rocksalt SrO/BaO (001) superlattice, 2 and 2 cation planes in turn, stress-free, space group P4/nmm, pseudocubic axes a ≤ b, single domain at 0 K and fixed strain
functional: r²SCAN+rVV10 with PBEsol's Born charges and ε∞
remark: not checked against measurements
mean static relative permittivity: 29.5
out-of-plane ε_s: 27.7
total (electronic + ionic) dielectric constant along a: 30.3
static dielectric constant along b: 30.3
static relative permittivity along the c axis: 27.7

Hf₀.₅Zr₀.₅O₂ in the tetragonal P42/nmc phase with 3.12% aluminum and 3.12% tantalum substitution on the cation sublattice, stress-free, one quasi-random Hf15Zr15AlTaO64 cell
functional: HSE06
remark: the same calculation in r2SCAN+rVV10 missed its lab check; the tetragonal cell is distorted, and is tetragonal only on average; the cell is held, and may deform if free; functionals disagree widely
average low-frequency dielectric constant at constant strain: 37.4
minimum principal static dielectric constant (clamped, constant strain): 18.4
intermediate principal component of the static permittivity tensor (clamped): 41.2
maximum principal value of the clamped static dielectric tensor (constant strain): 52.7

TiO₂:Be (rutile, 1 Be_Ti + 1 V_O in 8 f.u.), lowest arrangement found, stress-free, space group P1, the ideal rutile cell's axes a ≤ b, single domain at 0 K and fixed strain
functional: r²SCAN+rVV10 with PBEsol's Born charges and ε∞
remark: this method missed its lab check; the cell is polar, so this may be a frozen ferroelectric's response; undoped rutile TiO2 comes out much too soft
mean static relative permittivity: 48.7
total (electronic + ionic) dielectric constant along a: 45.0
static dielectric constant along b: 48.1
static relative permittivity along the c axis: 53.0

HfO₂:Mg (Pca2₁, 3.12% cation-site substitution, 1.56% of O sites vacant for charge balance), (001) film at +2% biaxial strain, one quasi-random Hf31MgO63 cell
functional: PBEsol
remark: not checked against measurements
average low-frequency dielectric constant at constant strain: 24.5
out-of-plane static relative permittivity of the film, strain-clamped: 24.7
mean optical dielectric constant: 5.04
static dielectric tensor component ε_11 at fixed strain, with 1 along the long axis a: 21.1
static relative permittivity ε_r along the b axis at constant strain: 27.8
static relative permittivity ε_r along the polar c-axis at constant strain: 24.7

gallium-doped Hf₀.₅Zr₀.₅O₂, monoclinic P21/c polymorph, 6.25% cation-site substitution, 1.56% of O sites vacant as compensation, clamped to the polar phase's (001) plane at -1% biaxial strain, in its own lowest orientation, one quasi-random Hf15Zr15Ga2O63 cell
functional: r2SCAN
remark: not checked against measurements
average low-frequency dielectric constant at constant strain: 18.6
ε_⊥ at constant strain (long axis ∥ film normal, twofold axis in the film plane): 16.2
mean optical dielectric constant: 4.67
minimum principal static dielectric constant (clamped, constant strain): 15.6
intermediate principal component of the static permittivity tensor (clamped): 19.6
maximum principal value of the clamped static dielectric tensor (constant strain): 20.5

perovskite-phase SrTiO₃ with Na occupying 1 of the Sr sites and F occupying 1 of the O sites in 8 formula units, lowest arrangement found, stress-free, space group Cm, pseudocubic axes a ≤ b ≤ c, single domain at 0 K and fixed strain
functional: PBEsol
remark: the same calculation in r2SCAN+rVV10 missed its lab check; functionals disagree over twofold along one direction; the cell is polar, so this may be a frozen ferroelectric's response; omits the quantum motion that keeps real SrTiO3 non-polar
mean static relative permittivity: 138
total (electronic + ionic) dielectric constant along a: 132
static dielectric constant along b: 132
static relative permittivity along the c axis: 151

t-phase Hf₀.₅Zr₀.₅O₂ (space group P42/nmc) with 6.25 cation% Ti, clamped to the polar phase's (111) plane at -3% biaxial strain, in its own lowest orientation, one quasi-random Hf15Zr15Ti2O64 cell
functional: r²SCAN+rVV10
remark: this method missed its lab check; the tetragonal cell is distorted, and is tetragonal only on average; linear only in small fields
average low-frequency dielectric constant at constant strain: 26.4
out-of-plane static permittivity at fixed strain, fourfold axis about 55° from the film normal: 26.7
minimum principal static dielectric constant (clamped, constant strain): 16.8
intermediate principal component of the static permittivity tensor (clamped): 29.6
maximum principal value of the clamped static dielectric tensor (constant strain): 32.8

monoclinic (P21/c) HfO2 with Mg on 6.25% of the cation sites and compensating vacancies on 3.12% of the O sites, clamped to the polar phase's (111) plane at +2% biaxial strain, in its own lowest orientation, one quasi-random Hf30Mg2O62 cell
functional: r2SCAN
remark: not checked against measurements
average low-frequency dielectric constant at constant strain: 18.6
static κ normal to the film at fixed strain, with the long axis about 55° and the 2-fold axis about 55° off the film normal and the normal in the obtuse angle: 18.3
mean optical dielectric constant: 4.53
minimum principal static dielectric constant (clamped, constant strain): 15.6
intermediate principal component of the static permittivity tensor (clamped): 18.8
maximum principal value of the clamped static dielectric tensor (constant strain): 21.5

lanthanum-doped HfO₂, monoclinic P21/c polymorph, 6.25% cation-site substitution, 1.56% of O sites vacant as compensation, stress-free, one quasi-random Hf30La2O63 cell
functional: HSE06
average low-frequency dielectric constant at constant strain: 17.9
minimum principal static dielectric constant (clamped, constant strain): 15.3
intermediate principal component of the static permittivity tensor (clamped): 18.5
maximum principal value of the clamped static dielectric tensor (constant strain): 19.8

t-phase Hf₀.₅Zr₀.₅O₂ (space group P42/nmc) with 9.38 cation% Ge, stress-free, one quasi-random Zr15Hf14Ge3O64 cell
functional: r2SCAN
remark: the same calculation in r2SCAN+rVV10 missed its lab check; the tetragonal cell is distorted, and is tetragonal only on average; functionals disagree widely
average low-frequency dielectric constant at constant strain: 38.0
minimum principal static dielectric constant (clamped, constant strain): 18.0
intermediate principal component of the static permittivity tensor (clamped): 44.9
maximum principal value of the clamped static dielectric tensor (constant strain): 51.1

charge-compensated La/Ge co-doped polar orthorhombic ZrO₂ (Pca2_1) with La on 6.25% and Ge on 3.12% of cation sites and vacancies on 1.56% of O sites, stress-free, one quasi-random Zr29La2GeO63 cell
functional: r2SCAN
average low-frequency dielectric constant at constant strain: 29.3
static dielectric tensor component ε_11 at fixed strain, with 1 along the long axis a: 24.7
static relative permittivity ε_r along the b axis at constant strain: 29.8
static relative permittivity ε_r along the polar c-axis at constant strain: 33.3

Hf₀.₅Zr₀.₅O₂:Sm (Pca2₁, 18.8% cation-site substitution, 4.69% of O sites vacant for charge balance), stress-free, one quasi-random Hf13Zr13Sm6O61 cell
functional: r²SCAN+rVV10
remark: the polar phase is strongly distorted; a more distorted form of the stress-free polar phase is lower
average low-frequency dielectric constant at constant strain: 26.8
static dielectric tensor component ε_11 at fixed strain, with 1 along the long axis a: 21.4
static relative permittivity ε_r along the b axis at constant strain: 25.1
static relative permittivity ε_r along the polar c-axis at constant strain: 33.9

rutile modification of TiO₂, (101) film at +0.5% biaxial strain, space group P1, the ideal rutile cell's axes, single domain at 0 K and fixed strain
functional: PBEsol
remark: the same calculation in r2SCAN+rVV10 missed its lab check; its symmetry isn't settled; undoped rutile TiO2 comes out much too soft
mean static relative permittivity: 418
zero-frequency dielectric constant for E ⊥ film plane: 550
total (electronic + ionic) dielectric constant along a: 239
static dielectric constant along b: 243
static relative permittivity along the c axis: 770

Tm-doped, O-deficient tetragonal HfO₂ (P42/nmc) with Tm on 12.5% of cation sites and compensating vacancies on 3.12% of O sites, stress-free, one quasi-random Hf28Tm4O62 cell
functional: LDA
remark: the same calculation in r2SCAN+rVV10 missed its lab check; the tetragonal cell is distorted, and is tetragonal only on average; the cell is held, and may deform if free; nearer to cubic than to tetragonal
average low-frequency dielectric constant at constant strain: 29.7
minimum principal static dielectric constant (clamped, constant strain): 24.5
intermediate principal component of the static permittivity tensor (clamped): 27.6
maximum principal value of the clamped static dielectric tensor (constant strain): 36.9

rutile TiO2 with 2 La for Ti and 2 F for O in 8 formula units, lowest arrangement found, stress-free, space group P1, the ideal rutile cell's axes a ≤ b, single domain at 0 K and fixed strain
functional: r²SCAN+rVV10 with PBEsol's Born charges and ε∞
remark: this method missed its lab check; the rutile cell is partly reconstructed; undoped rutile TiO2 comes out much too soft
mean static relative permittivity: 33.8
total (electronic + ionic) dielectric constant along a: 26.8
static dielectric constant along b: 27.5
static relative permittivity along the c axis: 47.0

Hf₀.₅Zr₀.₅O₂ in the tetragonal P42/nmc phase with 6.25% yttrium and 6.25% tantalum substitution on the cation sublattice, clamped to the polar phase's (001) plane at -2% biaxial strain, in its own lowest orientation, one quasi-random Hf14Zr14Y2Ta2O64 cell
functional: r2SCAN
remark: the same calculation in r2SCAN+rVV10 missed its lab check; the tetragonal cell is distorted, and is tetragonal only on average; functionals disagree widely
average low-frequency dielectric constant at constant strain: 28.7
static relative permittivity perpendicular to the film (constant strain, fourfold axis normal to the film): 18.6
minimum principal static dielectric constant (clamped, constant strain): 18.6
intermediate principal component of the static permittivity tensor (clamped): 31.8
maximum principal value of the clamped static dielectric tensor (constant strain): 35.6

polar orthorhombic (Pca21) ZrO2 with Ge on 6.25% of the cation sites, (111) film at 0% biaxial strain, one quasi-random Zr30Ge2O64 cell
functional: r2SCAN
remark: not checked against measurements
average low-frequency dielectric constant at constant strain: 27.8
out-of-plane static relative permittivity of the film, strain-clamped: 28.9
mean optical dielectric constant: 4.97
static dielectric tensor component ε_11 at fixed strain, with 1 along the long axis a: 20.8
static relative permittivity ε_r along the b axis at constant strain: 30.8
static relative permittivity ε_r along the polar c-axis at constant strain: 31.8

Hf₀.₅Zr₀.₅O₂ with the monoclinic P21/c structure and 3.12% cationic substitution by C, stress-free, one quasi-random Zr16Hf15CO64 cell
functional: r²SCAN+rVV10
average low-frequency dielectric constant at constant strain: 17.8
minimum principal static dielectric constant (clamped, constant strain): 15.1
intermediate principal component of the static permittivity tensor (clamped): 18.6
maximum principal value of the clamped static dielectric tensor (constant strain): 19.6

rutile TiO2 with 2 La for Ti and 1 O vacancy in 8 formula units, lowest arrangement found, (110) film at +2% biaxial strain, space group P1, the ideal rutile cell's axes a ≤ b, single domain at 0 K and fixed strain
functional: r²SCAN+rVV10 with PBEsol's Born charges and ε∞
remark: this method missed its lab check; the rutile cell is partly reconstructed; for one orientation of the dopants; undoped rutile TiO2 comes out much too soft
mean static relative permittivity: 29.0
zero-frequency dielectric constant for E ⊥ film plane: 14.0
total (electronic + ionic) dielectric constant along a: 30.1
static dielectric constant along b: 30.7
static relative permittivity along the c axis: 26.1

TiO₂:La (rutile, 2 La_Ti + 1 V_O in 8 f.u.), lowest arrangement found, (110) film clamped to the lattice of SnO2, space group P1, the ideal rutile cell's axes a ≤ b, single domain at 0 K and fixed strain
functional: r²SCAN+rVV10 with PBEsol's Born charges and ε∞
remark: this method missed its lab check; the rutile cell is probably only metastable; the rutile cell is partly reconstructed; functionals disagree on how polar it is; for one orientation of the dopants; undoped rutile TiO2 comes out much too soft
mean static relative permittivity: 25.2
zero-frequency dielectric constant for E ⊥ film plane: 15.9
total (electronic + ionic) dielectric constant along a: 19.3
static dielectric constant along b: 19.4
static relative permittivity along the c axis: 36.8

beryllium-doped Hf₀.₅Zr₀.₅O₂, monoclinic P21/c polymorph, 3.12% cation-site substitution, 1.56% of O sites vacant as compensation, stress-free, one quasi-random Zr16Hf15BeO63 cell
functional: HSE06
average low-frequency dielectric constant at constant strain: 17.8
minimum principal static dielectric constant (clamped, constant strain): 15.1
intermediate principal component of the static permittivity tensor (clamped): 18.6
maximum principal value of the clamped static dielectric tensor (constant strain): 19.7

Gd/F co-substituted tetragonal Hf₀.₅Zr₀.₅O₂ of space group P42/nmc, with Gd on 3.12% of cation sites and F on 1.56% of anion sites, stress-free, one quasi-random Zr16Hf15GdO63F cell
functional: PBEsol
remark: the same calculation in r2SCAN+rVV10 missed its lab check; functionals disagree widely
average low-frequency dielectric constant at constant strain: 69.7
minimum principal static dielectric constant (clamped, constant strain): 19.4
intermediate principal component of the static permittivity tensor (clamped): 89.8
maximum principal value of the clamped static dielectric tensor (constant strain): 100.0

anatase TiO2 with 2 V for Ti and 2 N for O in 8 formula units, lowest arrangement found, stress-free, space group P21, the ideal anatase cell's axes a ≤ b, single domain at 0 K and fixed strain
functional: r²SCAN+rVV10 with PBEsol's Born charges and ε∞
remark: this method missed its lab check; the cell is polar, so this may be a frozen ferroelectric's response
mean static relative permittivity: 40.5
total (electronic + ionic) dielectric constant along a: 45.6
static dielectric constant along b: 45.6
static relative permittivity along the c axis: 30.2

perovskite SrHfO3 with 1 Al for Hf and 1 interstitial H in 8 formula units, lowest arrangement found, stress-free, space group P1, pseudocubic axes a ≤ b ≤ c, single domain at 0 K and fixed strain
functional: r²SCAN+rVV10 with PBEsol's Born charges and ε∞
remark: this method missed its lab check
mean static relative permittivity: 27.9
total (electronic + ionic) dielectric constant along a: 27.0
static dielectric constant along b: 27.6
static relative permittivity along the c axis: 29.3

Hf₀.₅Zr₀.₅O₂ in space group Pca2₁ (No. 29), stress-free, one quasi-random Hf16Zr16O64 cell
functional: LDA
average low-frequency dielectric constant at constant strain: 22.7
static dielectric tensor component ε_11 at fixed strain, with 1 along the long axis a: 20.1
static relative permittivity ε_r along the b axis at constant strain: 25.1
static relative permittivity ε_r along the polar c-axis at constant strain: 23.0

carbon-doped Hf₀.₅Zr₀.₅O₂ in the polar Pca2_1 phase, C on 6.25% of cation sites, stress-free, one quasi-random Hf15Zr15C2O64 cell
functional: HSE06
average low-frequency dielectric constant at constant strain: 21.5
static dielectric tensor component ε_11 at fixed strain, with 1 along the long axis a: 19.3
static relative permittivity ε_r along the b axis at constant strain: 21.7
static relative permittivity ε_r along the polar c-axis at constant strain: 23.5

ZrO₂ in space group Pca2₁ (No. 29), (111) film at +1% biaxial strain
functional: r²SCAN+rVV10
remark: not checked against measurements
average low-frequency dielectric constant at constant strain: 26.1
out-of-plane static relative permittivity of the film, strain-clamped: 25.5
mean optical dielectric constant: 5.06
static dielectric tensor component ε_11 at fixed strain, with 1 along the long axis a: 22.0
static relative permittivity ε_r along the b axis at constant strain: 28.3
static relative permittivity ε_r along the polar c-axis at constant strain: 28.1

Ta/N co-substituted rutile TiO₂ (1 Ti-site Ta and 1 O-site N per 16 f.u.), lowest arrangement found, stress-free, space group Cm, the ideal rutile cell's axes a ≤ b, single domain at 0 K and fixed strain
functional: LDA
remark: the same calculation in r2SCAN+rVV10 missed its lab check; functionals disagree over twofold along one direction; functionals disagree on how polar it is; the cell is polar, so this may be a frozen ferroelectric's response; undoped rutile TiO2 comes out much too soft
mean static relative permittivity: 253
total (electronic + ionic) dielectric constant along a: 220
static dielectric constant along b: 220
static relative permittivity along the c axis: 319

charge-compensated La/Al co-doped polar orthorhombic Hf₀.₅Zr₀.₅O₂ (Pca2_1) with La on 6.25% and Al on 6.25% of cation sites and vacancies on 3.12% of O sites, stress-free, one quasi-random Hf14Zr14La2Al2O62 cell
functional: LDA
remark: the polar phase is strongly distorted
average low-frequency dielectric constant at constant strain: 36.5
static dielectric tensor component ε_11 at fixed strain, with 1 along the long axis a: 21.0
static relative permittivity ε_r along the b axis at constant strain: 28.0
static relative permittivity ε_r along the polar c-axis at constant strain: 60.7

Ba-substituted perovskite SrTiO₃ (1 Ba on Sr sites per 4 formula units), (001) film clamped to the lattice of LaNiO3, space group Cmm2, pseudocubic axes a ≤ b, single domain at 0 K and fixed strain
functional: r²SCAN+rVV10 with PBEsol's Born charges and ε∞
remark: this method missed its lab check; for one orientation of the dopants; the cell is polar, so this may be a frozen ferroelectric's response; omits the quantum motion that keeps real SrTiO3 non-polar
mean static relative permittivity: 57.6
zero-frequency dielectric constant for E ⊥ film plane: 34.5
total (electronic + ionic) dielectric constant along a: 63.3
static dielectric constant along b: 75.1
static relative permittivity along the c axis: 34.5

boron-doped Hf₀.₅Zr₀.₅O₂, monoclinic P21/c polymorph, 12.5% cation-site substitution, 3.12% of O sites vacant as compensation, stress-free, one quasi-random Hf14Zr14B4O62 cell
functional: LDA
average low-frequency dielectric constant at constant strain: 16.2
minimum principal static dielectric constant (clamped, constant strain): 14.2
intermediate principal component of the static permittivity tensor (clamped): 16.8
maximum principal value of the clamped static dielectric tensor (constant strain): 17.8

TiO₂:Al (rutile, 2 Al_Ti + 1 V_O in 8 f.u.), lowest arrangement found, (101) film strained 50% of the way to the lattice of RuO2, space group P1, the ideal rutile cell's axes, single domain at 0 K and fixed strain
functional: LDA
remark: the same calculation in r2SCAN+rVV10 missed its lab check; undoped rutile TiO2 comes out much too soft
mean static relative permittivity: 43.5
zero-frequency dielectric constant for E ⊥ film plane: 58.9
total (electronic + ionic) dielectric constant along a: 32.4
static dielectric constant along b: 31.5
static relative permittivity along the c axis: 66.6